Simulation summary

Q: What does r²SCAN give for the H_i–S_Ru defect pair in elemental ruthenium (space group P63/mmc) (96-site supercell, 3.71 Å apart, sharing no host neighbours, H beside 6 Ru) (remark: not checked against measurements)?
A: The binding energy (positive for attraction) is 0.047 eV.

Task: estimate the RPBE on rescaled r2SCAN geometries result for interstitial H paired with As substituting for Si in nickel monosilicide (space group Pnma) (MnP type structure, 96-site supercell, 5.14 Å apart, sharing no host neighbours, H beside 3 Ni and 2 Si) (remark: not checked against measurements).
Answer: binding energy (positive for attraction) -0.010 eV

Q: What does PBEsol on rescaled r2SCAN geometries give for a pair of substitutional Ta and F atoms on the Cu sublattice of copper (space group Fm-3m) (108-site supercell) (remark: the same calculation in r2SCAN missed its lab check on indium's pairs in Cu and Ag; the interaction reaches far, so further shells and periodic images may matter)?
A: The Eb of the most stable configuration found (Eb > 0 for attraction) is 0.580 eV.